DFT results

Formula  Method  Remark  Result
a single N adatom on bare RuAl(110)  rev-vdW-DF2  -  dTS(ad–Ru), shortest, lowest-barrier hop 1.79 Å; transition-state height above the clean surface's topmost atom, for the lowest-barrier hop 1.22 Å; Bader charge at the transition state of the lowest-barrier hop -1.22 e; absolute Hirshfeld spin moment of the adatom at the saddle point of the easiest hop 0.00 Bohr magnetons
a single W adatom on Cu(111) with Ru in a quarter of its top layer  GGA-PBEsol  the adatom is metastable, as it's lower once it enters or rearranges the surface; the added element's arrangement is assumed  d(ad–Ru), shortest, most stable site 2.14 Å; perpendicular height over the clean surface's highest atom, in the most favorable site 1.75 Å; q_Bader at the most stable adsorption site 0.44 e; magnitude of the Hirshfeld atomic spin population N↑ − N↓ of the adatom at the minimum-energy site 0.89 Bohr magnetons